Calculated properties

Calculations on the gas-phase protolysis transition state [MoBr4···HN(CH3)2]‡ leading to Mo(N(CH3)2)Br3 + HBr (triplet PES) with ωB97X-D3(BJ) yield a magnitude of the imaginary frequency of 680 cm-1, a total Hirshfeld charge on the first reactant's atoms of -0.17 e and a net spin population on the first reactant's atoms of 1.92.
Calculations on gaseous PO(OH)2 (name: dihydroxooxophosphorus) with binary-encounter-Bethe (BEB) theory on G0W0 levels//ωB97X-D3(BJ) (remark: not checked against measurements) yield an electron energy at the peak of the ionization cross section of 90 eV.
With transition-state theory on RPBE//r2SCAN+rVV10, we obtain for the etch step (*Ge)2(*GeH)Ge(SH) + HCl(g) → (*Ge)2GeCl(SH) + *GeH2 (HCl breaking the Ge-Ge dimer bond) on (2×1)-reconstructed Ge(100) with SH/H-capped dimers (one of each per dimer), every SH on the same side of the row (site Ge with starting Ge–S and Ge–Ge distances of 2.26 and 2.45, 2.46, 2.50 Å, cell 1.28 nm²) (remark: r2SCAN+rVV10 missed its lab check on barriers; a lower path may exist) a log10 of the rate of crossing the barrier in s⁻¹ (from the gas at 1 Torr, per free site, 25 °C) of -23.4, a log10 of the rate of crossing the barrier in s⁻¹ (from the gas at 1 Torr, per free site, 250 °C) of -12.1 and a log10 of the rate of crossing the barrier in s⁻¹ (from the gas at 1 Torr, per free site, 600 °C) of -6.0.
Calculations on the gas-phase dissociative electron attachment e⁻ + Y(NMe2)2(OH) → Y(NMe2)(OH) + NMe2⁻ with CCSD(T)//ωB97X-D3(BJ) (remark: not checked against measurements) yield a thermochemical threshold energy at 0 K of 3.06 eV.
With r2SCAN, we obtain for AlN in the NaCl (B1) structure containing 8.33% calcium and 8.33% tin on the metal sites (fully relaxed, single Al40Ca4Sn4N48 SQS) (remark: not checked against measurements) a lattice constant a of 4.176 Å.
Calculations on a surface F atom (bonded to Al, and to Si of the adsorbate; 0.1 Å above the adsorbate-free surface's top heavy atom) beside reacted SiMe3Cl (split into C3H9Si (on F) and Cl (on Al)) on AlN (0001) face with adsorbed fluorine (F/top-layer Al atomic ratio = 0.75) (adsorption density 1.00 nm⁻²) with PBEsol ΔSCF on r2SCAN+rVV10 geometries (remark: its lab check passed, but had no case like this; the slab has an unscreened polarization field; the slab's own field lowers the top's lines by roughly 0.55 eV against the substrate's; other products may be lower) yield a core-level F 1s binding energy (from the vacuum level of the adsorbate-free surface, calibrated to one measured line) of 693.07 eV.
With r2SCAN ΔSCF on r2SCAN+rVV10 geometries, we obtain for a Si atom (in C6H18SbSi2Sn; bonded to 3 C and Sb; one of 2 alike) of the adsorbed product of the step O-SnCl* + Sb(SiMe3)3 → O-Sn(Sb(SiMe3)2)* + SiMe3Cl (earlier: SnCl2 binds at O-H and loses Cl as HCl) on OH-terminated α-cristobalite SiO2(101) bearing 4.9 single Si–OH groups per square nanometer (adsorption density 0.61 nm⁻²) (remark: its lab check passed, but had no case like this; the product may have lower forms) an initial-state part of the Si 2p3/2 shift (relative to the substrate's own line) of -2.35 eV.
With LAK ΔSCF on r2SCAN geometries, we obtain for an In atom (with a share of the trapped electrons; neighbours O at 2.09, 2.10, 2.21 and 2.29 Å; nearest metal In at 2.97 Å; 1.62 Å from the defect) at an O vacancy (charge 0; the missing O was bonded to 4 In; nearest metals In at 1.6 Å, In at 1.9 Å, In at 2.0 Å, In at 2.7 Å and In at 3.6 Å) in amorphous In-Ga-Zn oxide (In:Ga:Zn = 4:1:1) (remark: not checked against measurements; a learned potential made the glass) a core-level In 3d binding-energy shift (relative to its element's mean in the defect-free film) of -0.24 eV.
Calculations on a substitutional barium impurity at the aluminum site in ordered In0.25Al0.75P (space group P-43m) (ordered alloy) with DD-RSH-CAM (remark: this method missed its lab check) yield a transition level above valence band (0/-1) of 1.05 eV and a transition level below conduction band (0/-1) of 1.50 eV.
With ωB97M-V//r2SCAN+rVV10, we obtain for the reaction Hf* + 4 F* + 2 Sn(acac)2(g) → Hf vacancy + HfF2(acac)2(g) + 2 SnF(acac)(g) at a top Hf atom (originally bonded to 6 F; already out on the surface, 6.3 Å from its lattice site) on fluorine-terminated m-HfO2(-111) with a F surface density of 18.3 nm⁻² (with surface reconstruction, 1.31 nm² surface cell) (remark: r2SCAN+rVV10 missed its lab check on which materials etch; the surface has many rebuilt forms, and lower ones may exist; the surface is metastable, as it has a lower form) an overall reaction energy per atom removed of 1.54 eV.
Calculations on an ordered monolayer of the alcohol C4H10O (R-OH → RO* + ½ H2, R = butyl) on bare Pt(111) substrate with BEEF-vdW on rev-vdW-DF2 geometries (remark: not checked against measurements; a small difference, which magnifies errors) yield a reaction energy per added molecule (on going from 3.75 to 4.28 per nm², negative if favourable) of 1.2 eV and a reaction energy per added molecule (on going from 4.28 to 5.00 per nm², negative if favourable) of 0.0 eV.
Calculations on a substitutional aluminum impurity at the titanium site complexed with interstitial hydrogen in rutile titania (space group P42/mnm) (charge -1, spin 1/2, about C1 symmetry, nucleus: Al with 6 O at 1.87 to 1.97 Å, part of the defect, 3.49 Å from the atom with the most spin) with DD-PBE0 on HSE06 geometries (remark: the sign means little, as η is near 1) yield a quadrupole coupling eQVzz/h of ²⁷Al of 3.31 MHz.